First-principles data

Compound & Space group & Method & Remark & Formation enthalpy [eV per atom] \\
\hline
Zn$_3$MgSr$_4$ & I4/mmm, #139 & AM05 & doubtful: it includes the strain energy of another functional's geometry & -0.01 \\
Hf6GaAs2 & P3 & DFT-PBEsol & - & -0.72 \\
Hg$_3$MgS$_4$ & R3m, #160 & DFT (LDA) & - & -0.65 \\
LaCsTe$_2$ & P6$_3$/mmc, #194 & DFT-HSE06 & doubtful: it includes the strain energy of another functional's geometry & -1.71 \\
Al$_3$HgIr$_4$ & P4/mmm, #123 & MACE-MPA-0 (machine-learned potential) & doubtful: it relaxed to a cell whose proportions differ from the given one's by over 8% & -0.48 \\
Ti7W6 & R-3m & SevenNet-l3i5 (machine-learned potential) & - & 0.00 \\
AlAuTa$_2$ & I4/mmm, #139 & vdW-DF3-opt1 & - & -0.24 \\
F$_6$NaRhSr & P312 & DFT-r2SCAN & - & -2.92 \\
YAgTe2 & P-3m1 & PET-OMat-S+D3(BJ) (machine-learned potential) & - & -0.91 \\
Re$_7$Nb$_2$ & P-3m1, #164 & rSCAN & doubtful: it includes the strain energy of another functional's geometry & 0.01 \\
Ni$_3$Pt$_5$ & R-3m, #166 & DFT-PBEsol & - & -0.05 \\
In$_4$AuCu$_2$ & C2/m, #12 & DFT-r2SCAN & - & -0.12 \\
MnCoAl & I4mm & DFT-HSE06 & doubtful & -0.38 \\
Fe6NO & R-3 & DFT-r2SCAN & - & -0.17 \\
Hg5Se4Te & R3m & SevenNet-0 (machine-learned potential) & - & -0.20 \\
Au$_2$AgK$_2$FrSb$_2$ & C2/m, #12 & PET-MAD-S 1.6+D3(BJ) (machine-learned potential) & - & -0.49 \\
Sn$_2$CoNiLa & P4/nmm, #129 & vdW-DF & doubtful: it includes the strain energy of another functional's geometry & -0.31 \\
Cu$_2$Ag$_7$ & I4/mmm, #139 & DFT (LDA) & doubtful: it includes the strain energy of another functional's geometry & 0.08 \\
Zn$_8$Pd$_3$ & C2/m, #12 & DFT-HSE06 & - & -0.47 \\
Zn$_4$Au$_5$Si & P4/mmm, #123 & PET-OMat-S (machine-learned potential) & - & -0.11 \\
RhCu3Al4 & P4/mmm & DFT-PBEsol & - & -0.42 \\
Al$_2$CoIr$_2$FeTi$_2$ & P-4m2, #115 & DFT-r2SCAN & doubtful: it includes the strain energy of another functional's geometry & -0.87 \\
Pt5SSe8Te & P3m1 & r2SCAN+D3(BJ) & - & -0.43 \\
Al4Te3S3 & Cm & DFT-HSE06 & - & -0.88 \\